First-principles data

Formula, Case, Theory, Remark, Result
gas-phase dissociative electron attachment e⁻ + Zn(NHMe) → Zn + NHMe⁻, -, ωB97M-V//ωB97X-D3(BJ), not checked against measurements, thermochemical threshold at 0 K 0.22 eV
β-Ga2O3 (C2/m) with W on 4.17% of the Ga sites (1.6×10²¹ cm⁻³), "periodic array of neutral dopants, site beside 6 O, at the undoped r2SCAN lattice, site symmetry m, no spin-orbit coupling", TASK on r2SCAN geometries, not checked against measurements, W character of the CBM 3.1 %; CBM spin splitting (minority − majority) 0.044 eV
"Al0.67Sc0.33N (wurtzite), Ca content 4.17% and Ti content 4.17% of cation sites", "stress-free, one quasi-random Al28Sc16Ti2Ca2N48 cell", LDA, the same calculation in r2SCAN+rVV10 missed its lab check, thickness-mode electromechanical coupling coefficient kt² 28.9 %
c-BN, "H in an interstitial position (H_i), neutral, 1 unpaired electron", r2SCAN + T-matrix, not checked against measurements; leaves out scattering by the defect's spin or reorientation, resonant frequency of phonon–defect scattering 12 THz
amorphous oxide with a metal composition of In:Ga:Zn = 2:3:1, "O atom (bonded to 1 In and 2 Ga; 3.28 Å from the defect) at an O vacancy (charge +2; the missing O was bonded to 1 In, 2 Ga and 1 Zn; nearest metals Ga at 1.9 Å, Ga at 2.2 Å, Zn at 2.3 Å, In at 2.7 Å and Ga at 3.0 Å)", r2SCAN, such values missed their lab check; a learned potential made the glass, ¹⁷O C_Q 5.80 MHz; EFG tensor asymmetry 0.74
"anion dissociation (PF2Br⁻ → PFBr⁻ + F, gas phase)", -, ωB97M-V//ωB97X-D3(BJ), not checked against measurements, dissociation energy (T = 0 K) 4.81 eV
Si, "complex of substitutional In and substitutional C (InSi–CSi), in its lowest form at each charge", HSE06, -, "shift of the defect formation energy on -1.5% hydrostatic volume change, q = -1, Fermi level pinned at the valence band maximum -122 meV; shift of the defect formation energy on +1.5% hydrostatic volume change, q = -1, Fermi level pinned at the valence band maximum 115 meV; change in defect formation energy at -2% biaxial strain in the (001) plane, most favorable orientation, charge state -1, Fermi level at the VBM -310 meV; change in defect formation energy at +2% biaxial strain in the (001) plane, most favorable orientation, charge state -1, Fermi level at the VBM 14 meV; formation energy at -1% strain under [110] uniaxial stress relative to the unstrained crystal, charge state -1, energetically most favourable orientation, Fermi level at the valence band maximum -131 meV; formation energy at +1% strain under [110] uniaxial stress relative to the unstrained crystal, charge state -1, energetically most favourable orientation, Fermi level at the valence band maximum -4 meV"
perovskite SrTiO3/CaTiO3 (111) superlattice, "1 and 3 cation planes in turn, stress-free, space group P21, pseudocubic axes a ≤ b ≤ c", PBEsol, not checked against measurements, lattice parameter a 3.820 Å; b lattice parameter 3.832 Å; unit-cell dimension c 3.832 Å; unit-cell volume per formula unit (V/Z) 56.10 Å3; average bond angle at the anions bridging octahedra 157.1 degrees; maximum deviation from 90° of the angles between lattice vectors 0.6 degrees
amorphous oxide with a metal composition of In:Ga:Zn = 2:1:1, "O atom (bonded to 2 In, 1 Ga and 1 Zn at 1.88 to 2.39 Å), defect-free, quenched sample 6", r2SCAN with semicore states, such values missed their lab check; a learned potential made the glass, ¹⁷O C_Q -3.03 MHz
amorphous oxide with a metal composition of In:Ga:Zn = 1:1:2, "Ga atom (bonded to 4 O at 1.82 to 1.86 Å), defect-free, quenched sample 5", LAK on r2SCAN geometries, such values missed their lab check; a learned potential made the glass, ⁷¹Ga quadrupole coupling constant (C_Q) 10.3 MHz
single Mo adatom on Ru(0001) with 0.25 ML Sn substituted into the top layer, -, transition-state theory on RPBE with PBEsol's prefactor, not checked against measurements; the added element's arrangement is assumed, hopping rate per path in the easiest direction at 25 °C 1.3e-14 s⁻¹; hopping rate per path in the easiest direction at 100 °C 2.5e-09 s⁻¹; hopping rate per path in the easiest direction at 250 °C 0.0028 s⁻¹; hopping rate per path in the easiest direction at 400 °C 6.4 s⁻¹
amorphous In-Ga-Zn oxide (In:Ga:Zn = 5:1:3), "O atom (neighbours Ga at 1.82 Å (which has 4 O), In at 2.18 Å (6 O), In at 2.21 Å (6 O); 2.76 Å from the defect) at an O vacancy (charge 0; the missing O was bonded to 2 In and 1 Zn; nearest metals In at 1.4 Å, In at 2.1 Å, Zn at 2.2 Å, In at 3.2 Å and Zn at 3.3 Å)", HSE06 ΔSCF on r2SCAN geometries, not checked against measurements; a learned potential made the glass, oxygen 1s core-level binding energy minus its mean value in the film without defects 0.21 eV